{"formula": "Zn7Ir3", "sg": "No. 12", "case": "(100) facet, 20.0 Å thick film", "xc": "BEEF-vdW", "electron work function [eV]": 5.0}
{"formula": "Pt4HfSe9Te", "sg": "No. 156", "case": "neutral Pt vacancy (V_Pt) (site 4 of 4), 45-atom simulation cell", "xc": "LDA", "DOS within ~0.4 eV of EF [states/eV per atom]": 0.346}
{"formula": "GaPt2Mg", "sg": "No. 194", "case": "neutral Pt self-interstitial (Pt_i), vs. pure elements, 32 atoms/cell", "xc": "r2SCAN", "formation energy [eV]": -0.9}
{"formula": "CaNbSi2O7", "sg": "C2", "case": "neutral H interstitial, 33-atom cell", "xc": "r2SCAN", "maximum host-atom displacement [Å]": 0.378}
{"formula": "Fe6MgGe4", "case": "(0001) slab, slab thickness of about 13 Å, indexed in the ordered cell, Ge atoms nearest the surface replaced with Pb", "xc": "PBEsol", "mean nearest-neighbour distance [Å]": 2.496, "out-of-plane distance between the outermost atoms [Å]": 12.94, "nearest-neighbour distance from a substitution site to the rest of the slab [Å]": 2.839}
{"formula": "ordered Cd0.4Zn0.6S0.2Se0.8", "sg": "No. 5", "case": "neutral Se vacancy (V_Se) (next to 1 Cd and 3 Zn), vs. pure elements, 40 atoms/cell", "xc": "LDA", "remark": "doubtful: it includes the strain energy of another functional's geometry", "formation energy [eV]": 4.0}
{"formula": "Ga2Ni9As", "sg": "No. 123", "case": "neutral Ni-on-Ga antisite (Ni_Ga), vs. pure elements, 48 atoms/cell", "xc": "r2SCAN", "formation energy [eV]": 1.6}
{"formula": "Rh3Pt7", "sg": "C2/m", "case": "(100) surface, 20.6 Å film", "xc": "HSE06", "computed band gap Eg [eV]": 0.0}